Calculated properties

Task: estimate the r2SCAN result for Fe5Co2Pd2Ni in P4/mmm.
Answer: elastic stiffness constant C13 153.9 GPa, elastic stiffness constant C33 261.4 GPa, elastic stiffness constant C44 100.3 GPa, maximum local spin moment 3.222 μB and VRH Poisson's ratio 0.311